Calculated properties

- CsSmS₂ (P6₃/mmc, #194): r²SCAN+rVV10 volume per atom 29.9 A^3/atom